Calculated properties

r²SCAN predicts that the (010) surface plane of Ge6TeSe5 (Cm, #8) (11.9 Å slab) has an E_vac − E_CBM of 4.13 eV. HSE predicts that the (001) surface of ScAgTe2 (P-421m) (13.7 Å film) has a computed minimum direct band gap of 1.532 eV. HSE predicts that a Bi dopant on a Sn site (Bi_Sn) in MnSn2SbO8 (Cmmm, #65) (1 out of 4) has a DOS within ~0.4 eV of E_F of 0.018 states/eV per atom, a total spin moment m_s of the cell of 7 Bohr magnetons and a largest local spin magnetic moment μ_spin of 3.475 Bohr magnetons. r²SCAN gives neutral Ar at an interstitial site (Ar_i) in MgZnGa (C2/m, #12) (supercell size: 24 atoms, reference: pure elements) a formation enthalpy of 4.26 eV. GGA-PBEsol gives La3Pd2Ag (R-3c, #167) a heat of formation of -0.48 eV/atom. GGA-PBEsol gives the (001) surface plane of RbZnI3 (C2/m, #12) (11.7 Å slab) a γ_surf of 0.05 J m⁻². GGA-PBEsol predicts that the (100) surface of VCu2 (I4/mmm) (8.8 Å film) has an electron work function of 4.43 eV. HSE predicts that Mg4Zr4Pd3Pt5 (Cm, #8) has a DOS within ~0.4 eV of E_F of 0.474 states/eV per atom and a ΔE_mix vs. P63/mmc MgZrPd2 and P63/mmc MgZrPt2 of -17.26 meV/atom. GGA-PBEsol predicts that the (100) surface plane of CaCoNiSi2 (I-4m2, #119) (7.7 Å slab) has a γ_surf of 1.73 J m⁻². HSE predicts that the (100) surface plane of Mg2HgZnSe4 (I-42m, #121) (11.9 Å slab) has a computed band gap of 2.21 eV. r2SCAN+D3(BJ) predicts that HfZrMo2O10 (P-1) has a conduction-band effective mass of 1.28 m₀. LDA gives the (001) surface plane of ZrIr (Cmcm, #63) (8.6 Å slab) a DOS within ~0.2 eV of E_F of 0.777 states/eV per atom. MS2 predicts that CoSi (R-3m, #166) has a DOS within ~0.4 eV of E_F of 0.304 states/eV per atom, a spin polarisation of the electronic states near the Fermi level of -35.28 % and a largest local spin magnetic moment μ_spin of 0.950 Bohr magnetons. HSE predicts that the (001) surface plane of BaSO4 (Pnma, #62) (10.7 Å slab) has a computed minimum direct band gap of 6.789 eV. optB88-vdW gives a Co dopant on a Ca site (Co_Ca) in CaSnO3 (R-3, #148) (1 out of 8) a total spin moment m_s of the cell of 3.005 Bohr magnetons and a largest local spin magnetic moment μ_spin of 2.572 Bohr magnetons. HSE predicts that a neutral Mg vacancy (V_Mg) (14-fold site) in Mg4PdAg2Sn (R-3m, #166) (supercell size: 32 atoms, reference: pure elements) (remark: doubtful: it includes the strain energy of another functional's geometry) has a formation enthalpy of 1.02 eV. r2SCAN+D3(BJ)-ATM predicts that a Mg dopant on a Zn site (Mg_Zn) (next to 1 S and 3 Se) in Cd2Zn3SSe4 (C2, #5) (1 out of 9) has a computed largest energy gap near the Fermi level of 1.645 eV and a computed electronic gap between occupied and empty levels of 1.645 eV. HSE gives a sheet of Hf2Ti2VSe10 (remark: doubtful: the cell isn't fully relaxed) an electron work function of 6.10 eV. HSE gives a neutral La vacancy (V_La) in LaSc3O6 (R3, #146) (40-atom host supercell) a computed largest energy gap near the Fermi level of 3.950 eV, a computed electronic gap between occupied and empty levels of 1.790 eV, a total spin moment m_s of the cell of 3 Bohr magnetons and a largest local spin magnetic moment μ_spin of 0.761 Bohr magnetons. r²SCAN gives a Hf dopant on a Ta site (Hf_Ta) (7-fold site) in Ta3B4 (Immm, #71) (1 out of 15) an a-axis length of 3.134 Å, a b of 3.297 Å, a c lattice constant of 14.05 Å, a mean distance between the dopant and its 7 nearest neighbours of 2.425 Å and a relative variation of the volume per atom of 0.659 %. optB88-vdW gives Pd7In (Fm-3m) a DOS within ~0.4 eV of E_F of 1.190 states/eV per atom. r²SCAN gives the (111) surface plane of cubic TiH2 (15.2 Å slab) (remark: doubtful: the average over energy may be far from the value at the Fermi level itself, and can even change the other way) a DOS within ~0.2 eV of E_F of 0.607 states/eV per atom. HISS predicts that the (001) surface plane of aragonite CaCO3 (Pnma, #62) (15.9 Å slab) has a computed band gap of 6.37 eV. HSE predicts that SnGe8C (Cm, #8) has a DOS within ~0.4 eV of E_F of 0.065 states/eV per atom.